DFT results

r²SCAN predicts that polar orthorhombic (Pca21) ZrO2 with La on 12.5% of the cation sites and Ta on 12.5% of the cation sites (stress-free, one quasi-random Zr24La4Ta4O64 cell) (remark: not checked against measurements; the polar phase is strongly distorted) has a lattice constant a of 5.420 Å, a lattice constant b of 5.134 Å and a lattice constant c of 5.193 Å.
LDA gives a coherent periodic TiO<sub>2</sub>/GeO<sub>2</sub> multilayer in the anatase structure with (001)-oriented layers (1/1 cation monolayers per period, unstressed, I-4m2 phase, axes as in the undistorted anatase cell, a ≤ b) (remark: not checked against measurements) a lattice constant a of 3.667 Å, a lattice constant b of 3.667 Å, a lattice constant c of 9.610 Å and a volume per formula unit of 32.30 Å³.
r²SCAN predicts that Ti-doped polar orthorhombic HfO<sub>2</sub> (Pca2₁) with Ti on 12.5% of cation sites ((111) film, equibiaxial strain 0%, one SQS realization, cell contents Hf<sub>28</sub>Ti<sub>4</sub>O<sub>64</sub>) (remark: not checked against measurements) has a lattice constant a of 5.244 Å, a lattice constant b of 4.983 Å and a lattice constant c of 5.033 Å.
r²SCAN predicts that zinc blende AlN co-doped with 4.17% Ca and 4.17% Si on the cation sites (relaxed lattice parameters and positions (zero stress), one Al<sub>44</sub>Ca<sub>2</sub>Si<sub>2</sub>N<sub>48</sub> SQS, no configurational averaging) (remark: not checked against measurements) has a lattice constant a of 4.396 Å.
LDA predicts that wurtzite-type AlN with zinc substituted on 16.7% and zirconium on 16.7% of the cation sites ((0001) film, equibiaxial strain -2%, one SQS realization, cell contents Al<sub>32</sub>Zn<sub>8</sub>Zr<sub>8</sub>N<sub>48</sub>) (remark: not checked against measurements) has a lattice constant a of 3.136 Å and a lattice constant c of 5.108 Å.
r²SCAN gives sphalerite-type AlN with Zr occupying 12.5% of the cation sublattice and compensating vacancies occupying 4.17% of it (relaxed lattice parameters and positions (zero stress), one Al<sub>40</sub>Zr<sub>6</sub>N<sub>48</sub> SQS, no configurational averaging) (remark: not checked against measurements) a lattice constant a of 4.440 Å.
r2SCAN+rVV10 predicts that wurtzite-type GaN with magnesium substituted on 16.7% and zirconium on 16.7% of the cation sites ((0001) film, equibiaxial strain 0%, one SQS realization, cell contents Ga<sub>32</sub>Mg<sub>8</sub>Zr<sub>8</sub>N<sub>48</sub>) (remark: not checked against measurements) has a lattice constant a of 3.287 Å and a lattice constant c of 5.208 Å.
r2SCAN+rVV10 gives a coherent rutile TiO<sub>2</sub>/ZrO<sub>2</sub> multilayer with periodic (101) stacking (alternating 1 and 1 cation planes, zero stress, space group Pc, ideal rutile axes) (remark: not checked against measurements) a lattice constant a of 4.702 Å, a lattice constant b of 4.746 Å, a lattice constant c of 3.117 Å, a volume per formula unit of 34.77 Å³ and a largest deviation of a cell angle from 90° of 0.4 degrees.
GGA-PBEsol gives rock salt Al0.67Sc0.33N with Hf on 6.25% of the cation sites and compensating vacancies on 2.08% of the cation sites (stress-free, one quasi-random Al28Sc16Hf3N48 cell) (remark: not checked against measurements) a lattice constant a of 4.252 Å.
LDA predicts that zincblende AlN with 50% Lu cation substitution (relaxed lattice parameters and positions (zero stress), one Al<sub>24</sub>Lu<sub>24</sub>N<sub>48</sub> SQS, no configurational averaging) (remark: not checked against measurements) has a lattice constant a of 4.682 Å.
GGA-PBEsol predicts that polar orthorhombic (Pca21) ZrO<sub>2</sub> with Ca on 3.12% of the cation sites and compensating vacancies on 1.56% of the O sites ((001) film, equibiaxial strain +1%, one SQS realization, cell contents Zr<sub>31</sub>CaO<sub>63</sub>) (remark: not checked against measurements) has a lattice constant a of 5.312 Å, a lattice constant b of 5.105 Å and a lattice constant c of 5.058 Å.
r²SCAN gives epsilon-hafnium dihydride (I4/mmm, tetragonal) a lattice constant a of 3.466 Å and a lattice constant c of 4.306 Å. Experimentally, it has a = 4.882 Å (tetragonal, 298 K, face-centred tetragonal cell).
r2SCAN+rVV10 gives wurtzite-type Al<sub>0.75</sub>Sc<sub>0.25</sub>N with zinc substituted on 2.08% and silicon on 2.08% of the cation sites (relaxed lattice parameters and positions (zero stress), one Al<sub>34</sub>Sc<sub>12</sub>SiZnN<sub>48</sub> SQS, no configurational averaging) (remark: not checked against measurements) a lattice constant a of 3.216 Å and a lattice constant c of 5.012 Å.
GGA-PBEsol gives h-BN-like Al<sub>0.75</sub>Sc<sub>0.25</sub>N with 12.5% Gd substitution on the cation sublattice, layers constrained to be planar (relaxed lattice parameters and positions (zero stress), one Al<sub>30</sub>Sc<sub>12</sub>Gd<sub>6</sub>N<sub>48</sub> SQS, no configurational averaging) (remark: not checked against measurements) a lattice constant a of 3.495 Å and a lattice constant c of 4.385 Å.
r2SCAN+rVV10 gives TiO<sub>2</sub>:Hf (rutile, 1 Hf_Ti in 8 f.u.) (fully strained (101) epi film on IrO<sub>2</sub>, SG P-1, ideal rutile a, b, c axes) (remark: not checked against measurements; for one orientation of the dopants) a lattice constant a of 4.646 Å, a lattice constant b of 4.474 Å, a lattice constant c of 2.999 Å, a volume per formula unit of 31.16 Å³ and a largest deviation of a cell angle from 90° of 1.2 degrees.
r2SCAN+rVV10 predicts that wurtzite GaN with Zn on 25% of the cation sites and Hf on 25% of the cation sites (stress-free, one quasi-random Ga24Zn12Hf12N48 cell) (remark: not checked against measurements) has a lattice constant a of 3.304 Å and a lattice constant c of 5.207 Å.
r2SCAN+rVV10 predicts that rutile TiO2 with 1 Si for Ti in 8 formula units ((110) film at -2% biaxial strain, space group C2/m, the ideal rutile cell's axes a ≤ b) (remark: not checked against measurements; for one orientation of the dopants) has a lattice constant a of 4.529 Å, a lattice constant b of 4.529 Å, a lattice constant c of 2.863 Å, a volume per formula unit of 29.34 Å³ and a largest deviation of a cell angle from 90° of 2.2 degrees.
GGA-PBEsol gives zincblende GaN with 8.33% La cation substitution (relaxed lattice parameters and positions (zero stress), one Ga<sub>44</sub>La<sub>4</sub>N<sub>48</sub> SQS, no configurational averaging) (remark: not checked against measurements) a lattice constant a of 4.581 Å.
r2SCAN+rVV10 predicts that perovskite CaZrO3 ((110) film at 0% biaxial strain, space group P-1, pseudocubic axes a ≤ b) (remark: not checked against measurements) has a lattice constant a of 3.995 Å, a lattice constant b of 4.004 Å, a lattice constant c of 3.999 Å, a volume per formula unit of 63.95 Å³, a mean bond angle at the anions that join octahedra of 145.0 degrees and a largest deviation of a cell angle from 90° of 1.0 degrees.
GGA-PBEsol gives wurtzite Al<sub>0.83</sub>Sc<sub>0.17</sub>N alloyed with Ga at 50% of the cation sites (relaxed lattice parameters and positions (zero stress), one Ga<sub>24</sub>Al<sub>16</sub>Sc<sub>8</sub>N<sub>48</sub> SQS, no configurational averaging) a lattice constant a of 3.214 Å and a lattice constant c of 5.136 Å.
GGA-PBEsol gives LaLuO<sub>3</sub> (perovskite) (biaxially strained (001) film, ε = -2%, space group P21/m, pseudo-cubic frame with a ≤ b) (remark: not checked against measurements) a lattice constant a of 4.055 Å, a lattice constant b of 4.055 Å, a lattice constant c of 4.212 Å, a volume per formula unit of 69.23 Å³, a mean bond angle at the anions that join octahedra of 142.3 degrees and a largest deviation of a cell angle from 90° of 1.7 degrees.
GGA-PBEsol gives Ge-doped polar orthorhombic ZrO<sub>2</sub> (Pca2₁) with Ge on 6.25% of cation sites ((001) film, equibiaxial strain -3%, one SQS realization, cell contents Zr<sub>30</sub>Ge<sub>2</sub>O<sub>64</sub>) (remark: not checked against measurements) a lattice constant a of 5.121 Å, a lattice constant b of 4.882 Å and a lattice constant c of 5.162 Å.
GGA-PBEsol gives wurtzite GaN alloyed with Lu at 33.3% of the cation sites ((0001) film, equibiaxial strain -1%, one SQS realization, cell contents Ga<sub>32</sub>Lu<sub>16</sub>N<sub>48</sub>) (remark: not checked against measurements) a lattice constant a of 3.325 Å and a lattice constant c of 5.323 Å.
LDA predicts that Mg-doped anatase TiO<sub>2</sub> with 1 Mg substituting for Ti and 1 oxygen vacancy per 12 formula units (lowest-energy config. found, stress σ = 0, s.g. P1, ideal anatase axes a ≤ b) (remark: not checked against measurements) has a lattice constant a of 3.708 Å, a lattice constant b of 3.787 Å, a lattice constant c of 9.670 Å, a volume per formula unit of 33.95 Å³ and a largest deviation of a cell angle from 90° of 0.6 degrees.